Simulation summary

the bcc Mo(110) / B20 PtAl(001) junction, listed from the bottom up, matched at 20:6 surface cells, strained by up to 1%, each crystal's close-packed rows turned from the last one's by 6° by RPBE (remark: the same calculation in r2SCAN missed its lab check; an idealized interface) -> work of adhesion (between the lower Mo and the upper PtAl) 2.47 J/m²
coincidence interface of tetragonal WSi2(110) with Si-terminated 3C-SiC(111), commensurate 4:9 interface supercell, rotated 0.2°, SiC strained -1.7%/-2.5% by PBEsol (remark: the same calculation in r2SCAN missed its lab check; an idealized interface) -> work of adhesion 3.92 J/m²
Rh(111) under a methylated silica monolayer that faces it with 2 methyl groups and 2 hydroxyl groups per Si8O12 cell, representing a low-k dielectric by r2SCAN+rVV10 (remark: not checked against measurements; an idealized interface; one of the cells came out magnetic) -> work of adhesion 0.31 J/m²
the fcc Cu(111) / hcp Ru(10-10) junction, listed from the bottom up, matched at 10:5 surface cells, strained by up to 1.8%, each crystal's close-packed rows turned from the last one's by 19° by RPBE (remark: the same calculation in r2SCAN missed its lab check; an idealized interface) -> work of adhesion (between the lower Cu and the upper Ru) 2.65 J/m²
the fcc Ir(111) / 3 atomic planes of Ta-terminated rock-salt TaN(111) / fcc Ir(111) junction, listed from the bottom up, matched at 4:3:4 surface cells, strained by up to 0.7%, each crystal's close-packed rows turned from the last one's by 30° then 30°, the two leads aligned by r2SCAN (remark: this method missed its lab check; an idealized interface) -> work of adhesion (between the TaN and the upper Ir) 6.24 J/m²
C54 TiSi2(001) / 7 atomic planes of N-terminated rock-salt TiN(111) / hcp Ru(0001) junction, bottom to top, 3:7:9 surface-cell matching, strain up to 2.7%, close-packed rows rotated by 18° then 19° from one crystal to the next, a < b < c by PBEsol (remark: the same calculation in r2SCAN missed its lab check; an idealized interface) -> work of adhesion (between the lower TiSi2 and the TiN) 3.32 J/m², work of adhesion (between the TiN and the upper Ru) 3.25 J/m²
the Al-terminated θ-CuAl2(110) / CsCl-type RhAl(110) junction, listed from the bottom up, matched at 5:8 surface cells, strained by up to 0.4%, each crystal's close-packed rows turned from the last one's by 22° by r2SCAN (remark: this method missed its lab check; an idealized interface) -> work of adhesion (between the lower CuAl2 and the upper RhAl) 2.35 J/m²
structure with 2 atomic layers of bcc tungsten (110) sandwiched between fcc iridium (111) leads, bottom-up layer order, 15:14:15 surface meshes in the common cell, largest strain 1.8%, in-plane misorientation of close-packed rows 11° between layers 1 and 2 and 11° between layers 2 and 3, twinned electrodes by RPBE (remark: the same calculation in r2SCAN missed its lab check; an idealized interface) -> work of adhesion (between the W and the upper Ir) 4.72 J/m²
coincidence interface of Ru(0001) with N-terminated WC-type TaN(0001), commensurate 16:13 interface supercell, rotated 13.9°, TaN strained 2.2%/2.2% by PBEsol (remark: the same calculation in r2SCAN missed its lab check; an idealized interface; the parted face is only metastable) -> work of adhesion 3.38 J/m²
hcp Ru(0001) / 7 atomic planes of bcc Ta(110) / hcp Ru(0001) junction, bottom layer first, near-coincidence cell with 11, 9 and 11 surface unit cells, strain no more than 0.1%, twist angles between neighbouring crystals' close-packed directions θ$_1$ = 5°, θ$_2$ = 5° by RPBE (remark: the same calculation in r2SCAN missed its lab check; an idealized interface) -> work of adhesion (between the Ta and the upper Ru) 4.59 J/m²
hcp Ru(0001) / 4 atomic planes of fcc Rh(111) / hcp Ru(0001) junction, ordered bottom → top, strained ≤0.4%, close-packed directions in parallel by RPBE (remark: the same calculation in r2SCAN missed its lab check; an idealized interface) -> work of adhesion (between the Rh and the upper Ru) 4.24 J/m²
structure with 4 atomic layers of bcc tantalum (110) sandwiched between fcc copper (111) leads, bottom-up layer order, 14:10:14 surface meshes in the common cell, largest strain 2.1%, in-plane misorientation of close-packed rows 9° between layers 1 and 2 and 9° between layers 2 and 3, twinned electrodes by RPBE (remark: the same calculation in r2SCAN missed its lab check; an idealized interface) -> work of adhesion (between the Ta and the upper Cu) 2.76 J/m²
CsCl-type NiAl(110) / 4 atomic planes of bcc Ta(110) / CsCl-type NiAl(110) junction, listed from the bottom up, matched at 4:6:4 surface cells, each crystal's close-packed rows turned from the last one's by 16° then 16° by r2SCAN (remark: this method missed its lab check; an idealized interface) -> work of adhesion (between the Ta and the upper NiAl) 3.85 J/m²
bcc W(110) / one sheet of graphene / fcc Cu(111) junction, stacking order bottom→top, 7:9:9 surface-cell matching, strains up to 2.6%, each layer's close-packed direction rotated by 6°, then 0°, relative to the one beneath, sheet aligned by its zigzag rows by vdW-DF-cx (remark: the same calculation in r2SCAN missed its lab check; an idealized interface) -> work of adhesion (between the lower W and the graphene) 1.53 J/m², work of adhesion (between the graphene and the upper Cu) 0.77 J/m²
MnP-type NiSi(010) / C11b WSi2(110) junction, bottom layer named first, 5:8 surface-cell coincidence, residual strain ≤ 2.2%, close-packed rows at 2° to those of the preceding crystal by r2SCAN (remark: this method missed its lab check; an idealized interface) -> work of adhesion (between the lower NiSi and the upper WSi2) 3.26 J/m²
the coincidence interface of Ru(0001) with Ti-terminated TiN(111), matched at 16:13 surface cells, rotated by 13.9°, TiN strained by 0.3% and 0.3% by PBEsol (remark: the same calculation in r2SCAN missed its lab check; an idealized interface) -> work of adhesion 5.34 J/m²